Simulation summary

| compound | space group | system | theory | remark | result |
|---|---|---|---|---|---|
| VFeIrPt | No. 47 | cobalt replacing iron, substitution level 1/8 | r2SCAN | doubtful | substitution energy 0.36 eV |
| Ni2GaP | - | (010) film, about 8 Å thick (on the ordered crystal's own axes), with Sb for the outermost P | HSE06 | - | density of states within about 0.2 eV of the Fermi level 0.297 states/eV per atom |